Calculated properties

adsorbate-free Rh (111) facet, C atom (bonded to 3 H and N; one of 4 alike) of intact adsorbed SiMe2(NMe2)2, surface concentration Γ = 1.01 nm⁻² | PBEsol ΔSCF on r2SCAN+rVV10 geometries (remark: not checked against measurements) | core-level C 1s binding-energy shift (relative to C bonded to 3 H and N in gaseous SiMe2(NMe2)2, after adding the adsorbate-free surface's work function) -0.15 eV
TiSi2 (Fddd), C54 structure, axes b < a < c, in compression along [001], other stresses relaxed | r2SCAN meta-GGA | distance between the Ti-Si neighbours that the load stretches most (at 0% compressive strain) 2.740 Å | distance between the Ti-Si neighbours that the load stretches most (at 0.8% compressive strain) 2.745 Å | distance between the Ti-Si neighbours that the load stretches most (at 2% compressive strain) 2.754 Å | distance between the Ti-Si neighbours that the load stretches most (at 4% compressive strain) 2.770 Å | distance between the Ti-Si neighbours that the load stretches most (at 6% compressive strain) 2.793 Å | distance between the Ti-Si neighbours that the load stretches most (at 8% compressive strain) 2.817 Å
gaseous SnH3(NHtBu)⁻, doublet, anion of: (tert-butylamido)trihydridotin | ωB97X-D3(BJ) (remark: the ion is at best metastable) | shortest Sn-H distance (center to ligand) 1.752 Å | longest Sn-H distance (center to ligand) 1.868 Å | Sn-N distance 2.260 Å | smallest H-Sn-H angle 95 degrees | largest H-Sn-H angle 103 degrees | smallest H-Sn-N angle 88 degrees
surface reaction NH₃_ads → NH₂_ads + H_ads on Mo(110) with 10.7 × 10¹⁴ cm⁻² of preadsorbed F, periodic surface cell of 1.12 square nanometres | harmonic transition-state theory on rev-vdW-DF2 (remark: this method missed its lab check on clean surfaces' barriers; the layer has a lower arrangement that the search missed; the barrier may be too high, as the path starts above the reactants' lowest state; any barrier to entering the layer is left out) | log10 of the reaction probability per collision from the gas (300 °C, if the layer doesn't block it) -0.2
cleavage of the WHF₂–F bond in gas-phase WHF₃ | PBE0-D3(BJ)//ωB97X-D3(BJ) (remark: not checked against measurements; a ground state's spin is unsure) | bond dissociation energy at 0 K 5.45 eV
5-atom Mo cluster on the bare TiC(100) surface, lowest-energy geometry found, no chemical reaction with the support | r2SCAN+rVV10 (remark: this method missed its lab check; rests on an intact structure that is metastable against reacting with the surface) | energy to split into adsorbed clusters of 3 and 2 atoms 2.48 eV
the reaction N2* → 2 N* on Ir(111) precovered with 7.8 NH per nm², 1.03 nm² cell | rev-vdW-DF2 (remark: not checked against measurements; the layer rearranges into a higher form than its reference, and a lower one may exist) | reaction energy (each species adsorbed separately) 1.63 eV
HfF₄(100) facet, reaction Hf* + 4 F* + 2 NH3(g) → Hf vacancy + HfF4(NH3)2(g) at a top Hf atom (originally bonded to 6 F), in-plane supercell area: 1.52 nm2 | RPBE//r2SCAN+rVV10 (remark: not checked against measurements) | overall reaction energy per atom removed -0.44 eV
first intermediate in the aqueous oxidation of the Si-Ge bond of Si(GeH3)2(OH)-GeH3 (a cluster model of SiGe) by H2O2, 3 further explicit waters, etchant at 1 mol/L, multistep oxidation; at this point: adduct | ωB97M-V/SMD//B3LYP-D4 | Si-Ge Wiberg bond order (bond to the leaving group) 0.89 | intrinsic atomic orbital charge on the central Si 0.80 e | intrinsic atomic orbital charge on the leaving Ge 0.16 e
amorphous InGaZnO_x (In/Ga/Zn molar ratio 2/1/1), O atom (bonded to 1 In, 2 Ga and 1 Zn; to 1 In, 1 Ga and 1 Zn without the defect; 1.74 Å from the defect) at an O vacancy holding one H (charge +1; as H on metal; the missing O was bonded to 1 In, 1 Ga and 2 Zn; nearest metals In at 1.9 Å, Zn at 2.0 Å, Zn at 2.1 Å, Ga at 2.2 Å and Ga at 3.6 Å) | HSE06 on r2SCAN geometries (remark: such values missed their lab check; a learned potential made the glass) | quadrupole coupling C_Q of ¹⁷O -1.92 MHz
a-Si₂N₂O with NH₂, OH and NH surface densities of 1.7, 3.4 and 3.4 nm⁻², B2H6 adsorbed, 10 Pa gas pressure, 1.18 nm² cell | transition-state theory on HSE06-D3(BJ)//r2SCAN+rVV10 (remark: not checked against measurements; one patch of a glass that a learned potential made; the slab has a lower form) | log10 of the equilibrium fractional coverage by the intact molecule, ignoring reactions (250 °C) -7.3
amorphous InGaZnO4, O atom (bonded to 1 Ga and 3 Zn; to 1 Ga and 2 Zn without the defect; 3.81 Å from the defect) at an O vacancy (charge 0; the missing O was bonded to 1 In, 1 Ga and 2 Zn; nearest metals Ga at 1.7 Å, Zn at 1.8 Å, Zn at 2.3 Å, In at 2.4 Å and Zn at 3.2 Å) | LAK on r2SCAN geometries (remark: such values missed their lab check; a learned potential made the glass) | quadrupole coupling C_Q of ¹⁷O -2.54 MHz
α-cristobalite SiO₂(101) surface with 4.9 NH₂/nm², band of the antisymmetric N-H stretch of NH2 bonded to Hf and Si (one mode per cell) at the reacting site after the step N-H* + HfCl4 → N-HfCl3* + HCl, slab model with a cell area of 1.6 nm² | DFT (PBEsol) (remark: not checked against measurements; one of several forms of this termination; the product may have lower forms; rough, from few k-points) | infrared intensity (per cell, summed over both in-plane directions) 42 km/mol
reaction Co(Cp)* → Co(cyclo[CCHCHCHCH])* + H* on Al/Co-terminated CoAl(110) | r2SCAN+rVV10//rev-vdW-DF2 (remark: the same calculation in rev-vdW-DF2 missed its lab check; the energy of spin polarization is rev-vdW-DF2's; the slab's lower magnetic state isn't used) | activation barrier from the adsorbed reactant 1.01 eV
gaseous PH2Et, name: ethylphosphine | B2GP-PLYP-D3(BJ)//ωB97X-D3(BJ) (remark: not checked against measurements) | adiabatic ionization energy 8.69 eV
bare m-ZrO₂(-111) surface, surface Zr atom (bonded to 6 O, and to Cl of the adsorbate; 1.3 Å below the adsorbate-free surface's top heavy atom; one of 3 alike) beside reacted SiH2Cl2 (split into ClH2Si (on O and Zr) and Cl (on Zr)), surface concentration Γ = 0.75 nm⁻² | PBEsol ΔSCF on r2SCAN+rVV10 geometries (remark: its lab check passed, but had no case like this; other products may be lower; less sure for a transition metal in a compound) | core-level Zr 3d5/2 binding-energy shift (relative to the substrate's own line) 0.06 eV
amorphous In-Zn oxide (In:Zn = 2:1), O atom (of a hydroxyl; neighbours Zn at 2.05 Å (which has 4 O), In at 2.21 Å (6 O), Zn at 2.30 Å (5 O); H at 0.996 Å; 1.0 Å from the defect) at interstitial H (charge +1; as a hydroxyl; nearest metals Zn at 2.4 Å, In at 2.7 Å, In at 2.7 Å, Zn at 2.8 Å and In at 2.9 Å) | r2SCAN ΔSCF (remark: a learned potential made the glass; includes a lasting rearrangement of the glass; without the cell's charged background, about 0.2 eV higher per unit of positive charge) | core-level O 1s binding-energy shift (relative to its element's mean in the defect-free film) 1.32 eV
reaction Al(N(CH3)2)2(Cp)* → Al(N(CH3)2)2* + (Cp)* on Al-terminated θ-CuAl2(001) | RPBE//rev-vdW-DF2 (remark: this method puts whole depositions too far uphill) | reaction energy (each species adsorbed separately) -0.17 eV
conversion of adsorbed CH₂C(O)CHC(CH)O and adsorbed oxygen into adsorbed CH₂C(O)CHC(C)O and adsorbed OH on Ru(10-11) | optB88-vdW//rev-vdW-DF2 (remark: not checked against measurements) | reaction energy (each species adsorbed separately) 0.24 eV
zincblende gallium phosphide, gallium-vacancy-assisted migration of gallium-site aluminum, path: the lowest for long-range travel, charge -3 | r2SCAN meta-GGA (remark: not checked against measurements) | migration barrier 2.08 eV
Ni(CH₂CHCH₂)₂/SiH₂I₂ thermal ALD of NiSi₂ (Ni(CH₂CHCH₂)₂ dosed first) on Si-terminated NiSi₂(111), doses: 10 Pa for 2 s then 100 Pa for 10 s, with 5 s purges | a mean-field microkinetic model on optB88-vdW//rev-vdW-DF2 (worse than guessing on published processes) (remark: this model missed its lab check; growth from the precursor alone may be false; the model has no sink for the precursor's carbon, so any that stays limits growth; saturation is unsure, as dense layers rebuild the surface; no growth of NiSi2, with solid C favoured; that may be false, as this functional puts deposition too far uphill; not yet steady) | net Ni growth per cycle (100 °C) 0.034 atoms/nm² | net Si growth per cycle (100 °C) 0.00 atoms/nm² | net Ni growth per cycle (200 °C) 0.040 atoms/nm² | net Si growth per cycle (200 °C) 0.00 atoms/nm²
amorphous Al2O3 on amorphous InGa3Zn2O8, In atom (bonded to 5 O at 2.04 to 2.30 Å; 2.8 Å from the defect's centre; 2.4 Å into the amorphous InGa3Zn2O8 from the interface) at an O vacancy with added 2 H (charge +2; 0.9 Å into the amorphous InGa3Zn2O8 from the interface) in a stack | HSE06 ΔSCF (remark: atoms' shifts narrowly missed their lab check; one small model of the interface; includes a wider rearrangement of the stack) | core-level In 3d binding-energy shift (relative to the mean line inside the amorphous InGa3Zn2O8 without the defect) 0.36 eV
gaseous IrCl(CO)2, name: dicarbonylchloroiridium | ωB97M-V//ωB97X-D3(BJ) (remark: not checked against measurements) | vertical ionization energy 9.50 eV | adiabatic ionization energy 9.26 eV | vertical electron affinity 1.56 eV | adiabatic electron affinity 2.02 eV | anion vertical detachment energy 2.56 eV
hydroxylated α-Al2O3(0001), with 15.3 bridging OH per nm², Zr atom (bonded to 4 N, and to O of the surface) of intact adsorbed Zr(NMe2)4, coverage 0.73 per nm² | r2SCAN on r2SCAN+rVV10 geometries | Bader charge of Zr (ground state) 2.41 e | Bader charge of Zr (with the core hole, counting its charge) 2.31 e | adsorbate's gain of Bader electrons with the core hole (which overstates the charge transfer) 0.15